Calculated properties

## In-Ga-Zn oxide (amorphous, 3:2:1 metal atomic ratio), Ga atom (neighbours O at 1.82, 1.82, 1.85 and 1.87 Å; nearest metal Ga at 3.15 Å), melt-quench model no. 6, without defects
HSE06 ΔSCF on r²SCAN geometries results
remark: not checked against measurements; a learned potential made the glass
Ga 2p chemical shift in binding energy, referenced to the average of all Ga sites in the defect-free film: -0.22 eV

## a-GaZnO (Ga:Zn = 5:1), Ga atom (neighbours O at 1.82, 1.82, 1.82 and 1.91 Å; nearest metal Ga at 3.02 Å), melt-quench model no. 4, without defects
LAK ΔSCF on r²SCAN geometries results
remark: not checked against measurements; a learned potential made the glass
Ga 2p chemical shift in binding energy, referenced to the average of all Ga sites in the defect-free film: 0.08 eV